DFT results

Compound, System, Functional, Remark, ΔE_TS relative to the clean surface (gas-phase reference for both) [eV]
reaction CH3OH* → CH3* + OH* on Ru(0001) precovered with 2.9 tmm per nm², "1.02 nm² cell, tmm: trimethylenemethane", optB88-vdW//rev-vdW-DF2, "the same calculation in rev-vdW-DF2 missed its lab check on clean surfaces' barriers; a lower path, on which other bonds change too, may exist; only an estimate, as no saddle converged; it binds differently on the clean surface", 0.66
the reaction Rh(Me-amd)(CO)2* + O* → Rh(CO)2* + CH3NC(CH3)(O)NCH3* on Rh(111) precovered with 10.2 O per nm², "1.57 nm² cell, Me-amd: N,N'-dimethylacetamidinate", rev-vdW-DF2, "this method missed its lab check on clean surfaces' barriers; the barrier may be too high, as the path starts above the reactants' lowest state; DFT didn't follow the whole path; the clean surface's cell may differ in width; the clean surface's value is doubtful", 5.49
reaction Ir(C2H4)2(acac)* → Ir(C2H4)2* + acac* on Ir(111) precovered with 5.6 CO per nm², "1.61 nm² cell, acac: acetylacetonate", rev-vdW-DF2, this method missed its lab check on clean surfaces' barriers; DFT didn't follow the whole path; it binds differently on the clean surface, 1.11